Nb4CN3 (Cm)
functional: LDA
electronic density of states near the Fermi level (within about 0.4 eV): 0.340 states/eV per atom
energy per atom referenced to the Cmm2 atomic arrangement: -1.009 meV atom⁻¹